Computed values

Ag8MoSb7S8 (P1) was studied in r²SCAN+rVV10 (remark: the magnetic order is undecided), where its max. atomic moment equals 0.96 μB, its Js equals 0.02 T, its abs(P(EF)) equals 21 % and its magnetic energy difference ΔE = E_other − EFM (lowest-energy other order) equals 0.0 meV per magnetic atom.
Interstitial Al in La2Ir2Si (C2/c) was studied in DFT (r2SCAN), where its ΔM_tot of the cell on adding one Al atom equals 0.00 μB.